We ran r²SCAN+U and PBEsol+U on BiNiRhO6 [P42nm] and found that its highest polar longitudinal frequency is 694 cm-1.
We ran r2SCAN meta-GGA on Cu2CdSiTeSe3 [Cm] and found that its highest polar longitudinal frequency is 405 cm-1.
When La2SeSF2 [P4mm] is calculated with r2SCAN meta-GGA, the highest polar longitudinal frequency is 387 cm-1.
We ran r²SCAN and r²SCAN+rVV10 on Ba2AuP [R3m] and found that its highest polar longitudinal frequency is 247 cm-1.
We ran r2SCAN meta-GGA on SrGeTeO6 [P312] and found that its highest polar longitudinal frequency is 741 cm-1.
When Cu2ZnGeTeS3 [Cm] is calculated with r2SCAN meta-GGA, the highest polar longitudinal frequency is 364 cm-1.
When EuAl2Cl8 [P2/c] is calculated with r²SCAN+rVV10 and HSE06, the highest polar longitudinal frequency is 544 cm-1.
When orthorhombic Ba2In2O5 is calculated with r2SCAN meta-GGA, the highest polar longitudinal frequency is 630 cm-1.
When GaZrF5 [P21/c] is calculated with r2SCAN meta-GGA, the highest polar longitudinal frequency is 593 cm-1.
We ran r2SCAN meta-GGA on HfS2 [P21/m] and found that its highest polar longitudinal frequency is 368 cm-1.
When MnVF4 [Cmmm] is calculated with r²SCAN+U and HSE06, the highest polar longitudinal frequency is 532 cm-1.
When BaSnTeO6 [P-31c] is calculated with r2SCAN meta-GGA, the highest polar longitudinal frequency is 692 cm-1.
When CaNi2F6 [P-31m] is calculated with r²SCAN+U and HSE06, the highest polar longitudinal frequency is 525 cm-1.
We ran r²SCAN and r²SCAN+rVV10 on ZrSeS [P3m1] and found that its highest polar longitudinal frequency is 326 cm-1.
We ran r²SCAN and r²SCAN+rVV10 on MgSb2F12 [P-1] and found that its highest polar longitudinal frequency is 729 cm-1.
We ran r²SCAN and HSE06 on LiSr3IrO6 [C2/c] and found that its highest polar longitudinal frequency is 693 cm-1.
When Mg2CdTeSe2 [Cmc21] is calculated with r²SCAN and r²SCAN+rVV10, the highest polar longitudinal frequency is 318 cm-1.
We ran r2SCAN meta-GGA on double perovskite LiBa2ReO6 and found that its highest polar longitudinal frequency is 719 cm-1.
We ran r2SCAN meta-GGA on m-LaNbO4 and found that its highest polar longitudinal frequency is 827 cm-1.
We ran PBEsol+U on A-site-ordered perovskite CaCu3Mn4O12 and found that its highest polar longitudinal frequency is 655 cm-1.
When Sr2CaF6 [Immm] is calculated with r2SCAN meta-GGA, the highest polar longitudinal frequency is 421 cm-1.
When Bi2GeTe4 [R-3m] is calculated with r²SCAN and r²SCAN+rVV10, the highest polar longitudinal frequency is 155 cm-1.
When Ca(PF6)F [P-1] is calculated with r2SCAN meta-GGA, the highest polar longitudinal frequency is 965 cm-1.
We ran r2SCAN meta-GGA on BaGe2F6 [C2/c] and found that its highest polar longitudinal frequency is 580 cm-1.